With r2SCAN+rVV10, we obtain for BaAs in Immm a bulk modulus divided by modulus of rigidity of 2.99, a compressional wave velocity of 3.26 km s⁻¹, a sound velocity v_T (shear mode) of 1.57 km s⁻¹, a mean acoustic wave velocity of 1.76 km s⁻¹, a Debye temperature T_D of 157 K and a κ_L,min of 0.32 W m⁻¹ K⁻¹.
With HSE06, we obtain for orthorhombic rubidium sodium silver chloride (RbNaAg₂Cl₄) in I222, #23 a theoretical minimum direct energy gap of 3.79 eV and a theoretical band gap including spin-orbit coupling of 2.83 eV.
Calculations on monoclinic BaCu(SeO₃)₂ in P2₁/c, #14 with r2SCAN+U yield a valence band edge splitting ΔE_v between spin channels of 0.33 eV and an energy of the other spin channel's band edge above the conduction band minimum of 2.17 eV.
With r2SCAN shifted to the HSE06 gap + SOC, we obtain for orthorhombic sodium thallium chloride (Na₂TlCl₃) in Pmc2₁, #26 a direct absorption edge (α = 1 μm⁻¹) of 4.20 eV, a theoretical blueshift of the absorption onset from the bandgap of 0.42 eV, a direct absorption edge (α = 10 μm⁻¹) of 4.53 eV, an optical absorption coefficient for vertical transitions at a wavelength of 589 nm of 0.00 per μm and an ideal solar cell efficiency for a 0.5 μm thick absorber with direct absorption only of 0.0 %.
With HSE06, we obtain for AgPuBr4 in C2/m a theoretical minimum direct energy gap of 2.82 eV.
With r2SCAN + SOC, we obtain for trigonal calcium magnesium copper arsenide (Ca₃Mg₂Cu₂As₄) in P3̄m1, #164 a VB spin splitting of 0.00 meV, a linear spin-splitting coefficient for holes of 0.00 eV Å, a conduction-band spin splitting of 0.00 meV and a conduction-band spin-splitting coefficient α of 0.00 eV Å.
With r²SCAN, we obtain for trigonal lanthanum scandium copper silicide (LaScCu₂Si₂) in P3̄m1, #164 a second-order elastic constant C11 of 213 GPa, a second-order elastic constant C12 of 54.5 GPa, a second-order elastic constant C13 of 63.9 GPa, a second-order elastic constant C33 of 131 GPa, a second-order elastic constant C44 of 65.5 GPa and a second-order elastic constant C14 of 14.3 GPa.
With r²SCAN, we obtain for hexagonal scandium antimonide (Sc₅Sb₃) in P6₃/mcm, #193 a total spin magnetic moment with spin-orbit coupling of 1.28 μB per formula unit.
Calculations on SnRuSbO6 in P42nm with r²SCAN yield a second-order elastic constant C11 of 273 GPa, a second-order elastic constant C12 of 198 GPa, a second-order elastic constant C13 of 157 GPa, a second-order elastic constant C33 of 471 GPa, a second-order elastic constant C44 of 90.4 GPa and a second-order elastic constant C66 of 217 GPa.
Calculations on monoclinic gallium iodide (GaI₃) in P2₁/c, #14 with r2SCAN+rVV10 shifted to the HSE06 gap yield a RI (long-wavelength limit) of 2.13, a high-frequency relative permittivity of 4.55, a refractive index at 589 nm of 2.25, a zero-frequency electronic birefringence Δn(0) of 0.027, an optical anisotropy Δn (589 nm) of 0.033 and a ν_d of 12.
With r2SCAN+U, we obtain for monoclinic thallium vanadium fluoride (Tl₂VF₆) in C2/m, #12 a V magnetic moment of 0.78 Bohr magnetons.
Calculations on LaYCuAg in P4mm with r²SCAN yield an interband imaginary permittivity ε″ at 0.5 eV of 70, an interband imaginary permittivity ε″ at 0.75 eV of 45, an interband imaginary permittivity ε″ at 1 eV of 32, an interband imaginary permittivity ε″ at 1.25 eV of 17, an interband imaginary permittivity ε″ at 1.5 eV of 13 and an interband imaginary permittivity ε″ at 2 eV of 10.
Calculations on monoclinic copper sulfide (Cu₃S₂) in Cm, #8 with r²SCAN yield a Cu-3d N(E_F) per eV per Cu atom of 0.40 and a S-3p N(E_F) per eV per S atom of 0.56.
With r²SCAN, we obtain for rhombohedral Ca-Ni compound Ca₃Ni₂ in R3̄, #148 an absorption cross section per unit volume of a small sphere in water from 400 to 700 nm of 24 μm²/μm³ and an absorption cross section per unit volume of a small sphere in water from 700 to 1350 nm of 6.8 μm²/μm³.
With r2SCAN + SOC, we obtain for triclinic magnesium niobium oxide (MgNb₄O₁₀) in P1, #1 a r²SCAN bandgap including SOC of 0.54 eV.
With r²SCAN, we obtain for monoclinic Fe₂Sb₃Te in Pm, #6 a D(E_F) of 0.29 per eV per atom.